Q: What does RPBE give for H at the Rh Σ11 (113) symmetric tilt GB with [1$\bar{1}$0] tilt axis (fcc) (Γ = 1/0.84 atoms/nm²) (remark: the same calculation in r2SCAN missed its lab check)?
A: The segregation energy at the most stable site, relative to an interstitial site in bulk Rh (negative = favorable segregation) is -0.15 eV.

Task: estimate the r2SCAN meta-GGA result for O at the Rh(111)/TiN(111) coincidence interface with N-terminated TiN (substitution at the most open Rh site, coverage one solute per 1.00 nm², 16 and 13 surface cells matched, relative rotation 13.9°, TiN strained -0.4% and -0.4%) (remark: not checked against measurements; an idealized interface, with no sites tried inside the TiN; the solute relaxes over 1 Å off that site).
Answer: segregation energy from interstitial solution in bulk rhodium (negative when the solute is bound) -0.14 eV